First-principles data

compound  symmetry  method  result
Ta2NbW3  Cmmm, No. 65  DFT-r2SCAN  unit-cell parameter a 3.224 Å; length of lattice vector b 4.603 Å; lattice constant c 13.57 Å; calculated density 16.60 g/cc; ⟨d_NN⟩ 2.775 Å
BaSrZn2Sn2  P-3m1, No. 164  DFT-PBEsol  Hill-averaged Poisson ratio 0.215; longitudinal wave velocity of the polycrystalline aggregate 3.719 km/s; shear sound speed (polycrystalline) 2.242 km/s; Debye temperature from elastic constants 241.1 K